Calculated properties

formula  space group  theory  remark  result
orthorhombic Sc2Zn  Cmcm, #63  HSE06  -  volume 20.9 Å³ per atom
tetragonal CaIr2SiP  I4mm, #107  PET-OMat-S (machine-learned potential)  without LO-TO splitting  highest zone-center phonon frequency 466 cm⁻¹